When Ga2BP3 (P3m1) (-1.5% biaxial strain in the (0001) plane) is calculated with DFT-PBEsol, the computed min. direct gap is 0.990 eV.
When Ag3SF (R3) is calculated with DFT-HSE06, the computed min. direct gap is 1.730 eV.
When NaYO2 (R3m) is calculated with DFT-r2SCAN, the computed min. direct gap is 4.828 eV.
We ran DFT (LDA) on Rb2K2BeAsP (R3m) (-3% [11-20] uniaxial strain) and found that its computed min. direct gap is 0.440 eV.
We ran DFT-PBEsol on Rb2KTlI4 (P2/m) (+2.4% uniaxial strain along [100], other dimensions held) and found that its computed min. direct gap is 3.376 eV.
We ran evGW0@r²SCAN on BeZn2CdS4 (P-42m) and found that its computed min. direct gap is 3.655 eV.
When RbTlTe (R3m) is calculated with PBE0, the computed min. direct gap is 2.973 eV.
We ran DFT-r2SCAN on Li2GeF6 (P-31m) (using the Li2SnF6 cell parameters) and found that its computed min. direct gap is 7.138 eV.
We ran DFT-HSE06 on Pb3SnTe4 (C2/m) and found that its computed min. direct gap is 0.877 eV.
When ordered BaSe0.25S0.5Te0.25 (Pmmm) (+0.5% [001] uniaxial strain) is calculated with r²SCAN0+SOC, the computed min. direct gap is 3.345 eV.
When SrBi2O4 (C2/m) (+2% [001] uniaxial strain) is calculated with rVV10, the computed min. direct gap is 2.450 eV.
We ran DFT-HSE06 on rhombohedral Al4C3 (R-3m) (-2.4% uniaxial strain along [11-20]) and found that its computed min. direct gap is 2.759 eV.
When ordered Mg0.4Cd0.6Se (R3m) is calculated with DFT-PBEsol, the computed min. direct gap is 1.031 eV.
When HfTa2O7 (Pa-3) is calculated with DFT-HSE06, the computed min. direct gap is 5.839 eV.
We ran DFT-PBEsol on SrPdCl6 (R-3m) and found that its computed min. direct gap is 0.845 eV.
When LuMgPO (R-3m) is calculated with DFT-HSE06, the computed min. direct gap is 2.712 eV.